First-principles data

Within r²SCAN, C49 TiSi2 [Cmcm] (r2SCAN structure, axes a < c < b) is found to have a specific Sharvin conductance, (111) plane of 0.375 ×10¹⁵ S/m².